Simulation summary

Crystal  Space group  Method  Result
Ba3O2  I41md  r2SCAN+rVV10  density 4.05 g/cm^3; formation energy with respect to competing phases 85 meV atom⁻¹; cohesive energy per atom 4.65 eV atom⁻¹; density of states at the Fermi level 0.18 per eV per atom
Zn2InAsTe2  P3m1  r2SCAN+rVV10  density 5.66 g/cm^3; formation energy with respect to competing phases 9 meV atom⁻¹; cohesive energy per atom 2.81 eV atom⁻¹
Ba2HoInTe5  Cmc21  r2SCAN+rVV10  density 6.07 g/cm^3; formation energy with respect to competing phases -8 meV atom⁻¹
SrAcMgO2(AsO4)  Pnma  r2SCAN meta-GGA  density 5.34 g/cm^3; formation energy with respect to competing phases 136 meV atom⁻¹; cohesive energy per atom 5.36 eV atom⁻¹
Ru2NbGe  I4/mmm  r2SCAN-L  density 10.26 g/cm^3; density of states at the Fermi level 0.43 per eV per atom
Sc₂Rh₃Al₉  No. 15  r2SCAN meta-GGA  density 4.82 g/cm^3; formation energy with respect to competing phases -65 meV atom⁻¹; cohesive energy per atom 4.91 eV atom⁻¹; density of states at the Fermi level 0.34 per eV per atom
BaPbI  R-3m  vdW-DF3-opt2  density 5.84 g/cm^3; formation energy with respect to competing phases 122 meV atom⁻¹
SrCa₂N₂  No. 73  r2SCAN+U  density 3.26 g/cm^3; formation energy with respect to competing phases 23 meV atom⁻¹
anti-K2NiF4-type Ca₄Sb₂O  -  r2SCAN+rVV10  density 3.95 g/cm^3; formation energy with respect to competing phases -74 meV atom⁻¹; cohesive energy per atom 4.35 eV atom⁻¹
AuReN2  P42/mmc  r2SCAN meta-GGA  density 11.00 g/cm^3; formation energy with respect to competing phases 402 meV atom⁻¹; cohesive energy per atom 4.77 eV atom⁻¹; density of states at the Fermi level 0.38 per eV per atom
InNbO₃  No. 13  GGA-PBEsol  density 5.18 g/cm^3; formation energy with respect to competing phases 104 meV atom⁻¹
Mg₂₃SnW₈O₄₈  No. 1  r2SCANh  density 5.88 g/cm^3